When NaFeF6 [R-3, #148] is calculated with RS-DDH, the theoretical electronic band gap is 4.54 eV. We ran GAM on Sr2Au2InGa5 [C2, #5] and found that its cell volume per atom is 23.6 Å³/atom. When Bi2Sb2STe5 [R3m, #160] is calculated with rev-vdW-DF2 (remark: doubtful: the gap is so narrow that the bands may be inverted), the directional harmonic mean hole mass ⟨1/m_h*⟩⁻¹ is 0.146 m_0. We ran WC on Mn2Fe3Ni5 [P4/mmm, #123] and found that its density of electronic states g(E) within roughly 0.2 eV on either side of the Fermi level is 1.075 states/eV per atom, its spin polarization near the Fermi level is 28.35 % and its largest single-site spin moment (m_max) is 2.510 μ_B.